the monoclinic Ga2O3 (100)/CdSnP2 (100) interface was studied in r²SCAN+rVV10, where its interfacial work of separation equals 0.26 J/m², its minimum atom–atom distance between film and substrate equals 2.67 Å and its potential step due to the interface dipole equals 0.69 eV.
crystalline Ta deposited on Al2O3 was studied in r²SCAN with HSE06 band edges (remark: a learned potential made the glass; doubtful), where its Schottky barrier height for holes equals 4.43 eV.
Pca21 ZrO2(110) on Pm-3m NiAl(110) was studied in r²SCAN+rVV10 (remark: an idealized interface; this method failed its lab check), where its static (relaxed-ion) inverse interfacial capacitance equals 0.7 m²/F and its relaxed-ion EOT penalty equals 0.3 Å.
Within HSE06 with spin–orbit coupling, the Zn0.1875Cd0.1875Mg0.625S/MgS interface grown on GaAs(001) is found to have a ΔE_c (second layer relative to the first layer) of 0.463 eV, a ΔE_v (first layer relative to the second layer) of 0.399 eV, a calculated energy gap of the first layer of 3.673 eV and a calculated energy gap of the second layer of 4.534 eV.